Compound, System, Theory, Remark, Segregation energy relative to a substitutional site in bulk Ir (negative = favorable segregation) [eV]
Zn at the fcc Ir Σ9 (114)[1-10] symmetric tilt GB, "Ir substitutional site, 0.5 Å off the boundary plane, 1 solute/1.25 nm²", DFT-r2SCAN, this method missed its lab check, -0.48